{"compound": "Ti2AuZnSb3", "space_group": "P42/mmc", "method": "r2SCAN+rVV10", "crystal density [g/cm3]": 8.35, "formation energy with respect to competing phases [meV atom⁻¹]": 179, "cohesion energy [eV per atom]": 3.63, "density of states at the Fermi level [per eV per atom]": 0.61}
{"compound": "Li2Nb3O3", "space_group": "Cm", "method": "r2SCAN", "crystal density [g/cm3]": 6.20, "formation energy with respect to competing phases [meV atom⁻¹]": 52, "cohesion energy [eV per atom]": 5.81, "density of states at the Fermi level [per eV per atom]": 0.27}
{"compound": "NbNi3Se5", "space_group": "#62", "method": "r2SCAN+rVV10", "crystal density [g/cm3]": 7.00, "formation energy with respect to competing phases [meV atom⁻¹]": 55, "cohesion energy [eV per atom]": 4.42, "density of states at the Fermi level [per eV per atom]": 0.47}
{"compound": "GdV", "space_group": "P21/c", "method": "r2SCAN", "crystal density [g/cm3]": 7.19, "formation energy with respect to competing phases [meV atom⁻¹]": 61, "cohesion energy [eV per atom]": 4.29, "density of states at the Fermi level [per eV per atom]": 0.96}
{"compound": "V2GaSn", "space_group": "#65", "method": "r2SCAN", "crystal density [g/cm3]": 6.23, "formation energy with respect to competing phases [meV atom⁻¹]": 65, "cohesion energy [eV per atom]": 4.01, "density of states at the Fermi level [per eV per atom]": 0.21}
{"compound": "BaCoN", "space_group": "#131", "method": "r2SCAN", "crystal density [g/cm3]": 6.15, "cohesion energy [eV per atom]": 4.31, "density of states at the Fermi level [per eV per atom]": 0.337}
{"compound": "Ba2Sr6Ti5Re3O24", "space_group": "#35", "method": "r2SCAN+U", "crystal density [g/cm3]": 6.65, "formation energy with respect to competing phases [meV atom⁻¹]": 23, "density of states at the Fermi level [per eV per atom]": 0.05}
{"compound": "Fe4Al9", "space_group": "#139", "method": "r2SCAN", "crystal density [g/cm3]": 4.61, "formation energy with respect to competing phases [meV atom⁻¹]": 52, "cohesion energy [eV per atom]": 4.12, "density of states at the Fermi level [per eV per atom]": 0.15}
{"compound": "B2As", "space_group": "Fddd", "method": "r2SCAN+rVV10", "crystal density [g/cm3]": 4.19, "formation energy with respect to competing phases [meV atom⁻¹]": 17, "cohesion energy [eV per atom]": 5.37}
{"compound": "Mg4Sb3As5", "space_group": "Cm", "method": "r2SCAN+rVV10", "crystal density [g/cm3]": 4.94, "cohesion energy [eV per atom]": 2.94, "density of states at the Fermi level [per eV per atom]": 0.032}
{"compound": "La2VTe4", "space_group": "#62", "method": "r2SCAN+rVV10", "crystal density [g/cm3]": 6.41, "formation energy with respect to competing phases [meV atom⁻¹]": 69, "cohesion energy [eV per atom]": 4.80}
{"compound": "HfTi2O5", "space_group": "#194", "method": "r2SCAN+U", "crystal density [g/cm3]": 5.97, "formation energy with respect to competing phases [meV atom⁻¹]": 237}
{"compound": "RuV2O5", "space_group": "#9", "method": "r2SCAN+U", "crystal density [g/cm3]": 5.77, "formation energy with respect to competing phases [meV atom⁻¹]": 60}
{"compound": "Mg3TeS2", "space_group": "#36", "method": "r2SCAN+rVV10", "crystal density [g/cm3]": 2.86, "formation energy with respect to competing phases [meV atom⁻¹]": 51, "cohesion energy [eV per atom]": 3.78}
{"compound": "Sr4Bi2Te", "space_group": "#122", "method": "optB86b-vdW", "crystal density [g/cm3]": 5.90, "formation energy with respect to competing phases [meV atom⁻¹]": -26}
{"compound": "Re3OsN", "space_group": "#187", "method": "r2SCAN", "crystal density [g/cm3]": 20.14, "formation energy with respect to competing phases [meV atom⁻¹]": 23, "cohesion energy [eV per atom]": 7.18, "density of states at the Fermi level [per eV per atom]": 0.48}
{"compound": "TlAuSe", "space_group": "#63", "method": "optB86b-vdW", "crystal density [g/cm3]": 9.30, "formation energy with respect to competing phases [meV atom⁻¹]": 40}
{"compound": "Ta6GeBi", "space_group": "#139", "method": "r2SCAN", "crystal density [g/cm3]": 14.40, "formation energy with respect to competing phases [meV atom⁻¹]": 68, "cohesion energy [eV per atom]": 6.84, "density of states at the Fermi level [per eV per atom]": 0.46}
{"compound": "cobalt tetrafluoride", "space_group": "#166", "method": "r2SCAN+U", "crystal density [g/cm3]": 3.07}
{"compound": "YMo5", "space_group": "#12", "method": "r2SCAN", "crystal density [g/cm3]": 8.62, "formation energy with respect to competing phases [meV atom⁻¹]": 66, "cohesion energy [eV per atom]": 5.31, "density of states at the Fermi level [per eV per atom]": 0.69}
{"compound": "Sr3PtTe4", "space_group": "#129", "method": "r2SCAN", "crystal density [g/cm3]": 5.81, "formation energy with respect to competing phases [meV atom⁻¹]": 122, "cohesion energy [eV per atom]": 4.02, "density of states at the Fermi level [per eV per atom]": 0.18}
{"compound": "ordered Sn0.5Ge0.5O2", "space_group": "#63", "method": "r2SCAN+rVV10", "crystal density [g/cm3]": 5.80, "cohesion energy [eV per atom]": 4.94}
{"compound": "YBiCo2Se5", "space_group": "#5", "method": "r2SCAN+rVV10", "crystal density [g/cm3]": 6.24, "formation energy with respect to competing phases [meV atom⁻¹]": 63, "cohesion energy [eV per atom]": 4.18}
{"compound": "AgCo2InTe6", "space_group": "#4", "method": "r2SCAN+rVV10", "crystal density [g/cm3]": 7.50, "formation energy with respect to competing phases [meV atom⁻¹]": 119, "cohesion energy [eV per atom]": 3.21, "density of states at the Fermi level [per eV per atom]": 0.27}
{"compound": "KMnO4", "space_group": "Pnma", "observed": "density 2703 kg/m³ (orthorhombic, 298 K), cohesive energy 2203.8 kJ/mol (enthalpy of atomisation at 298.15 K)", "method": "r2SCAN+rVV10", "crystal density [g/cm3]": 2.92, "formation energy with respect to competing phases [meV atom⁻¹]": 35, "cohesion energy [eV per atom]": 4.22}
{"compound": "Al2MoO6", "space_group": "#14", "method": "r2SCAN+rVV10", "crystal density [g/cm3]": 4.22, "formation energy with respect to competing phases [meV atom⁻¹]": 17, "cohesion energy [eV per atom]": 6.18}
{"compound": "HfMoCo4Zn2", "space_group": "#123", "method": "r2SCAN", "crystal density [g/cm3]": 10.20, "formation energy with respect to competing phases [meV atom⁻¹]": 19, "cohesion energy [eV per atom]": 4.36, "density of states at the Fermi level [per eV per atom]": 0.35}
{"compound": "MgCd2ZnSi4As8", "space_group": "P-4", "method": "HSE06", "crystal density [g/cm3]": 4.58, "formation energy with respect to competing phases [meV atom⁻¹]": 7}
{"compound": "FeCoGe2", "space_group": "#162", "method": "r2SCAN", "crystal density [g/cm3]": 7.67, "formation energy with respect to competing phases [meV atom⁻¹]": 83, "cohesion energy [eV per atom]": 4.32, "density of states at the Fermi level [per eV per atom]": 0.41}
{"compound": "HgCrO4", "space_group": "P21/c", "observed": "density 6.14 g/cm³", "method": "r2SCAN", "crystal density [g/cm3]": 5.94, "formation energy with respect to competing phases [meV atom⁻¹]": 27, "cohesion energy [eV per atom]": 3.83}
{"compound": "Mn2FeCo", "space_group": "P4/mmm", "method": "r2SCAN", "crystal density [g/cm3]": 7.69, "formation energy with respect to competing phases [meV atom⁻¹]": 166, "cohesion energy [eV per atom]": 3.97, "density of states at the Fermi level [per eV per atom]": 0.51}
{"compound": "Ti2FeCoSi", "space_group": "Cm", "method": "r2SCAN", "crystal density [g/cm3]": 6.09, "formation energy with respect to competing phases [meV atom⁻¹]": 89, "density of states at the Fermi level [per eV per atom]": 0.66}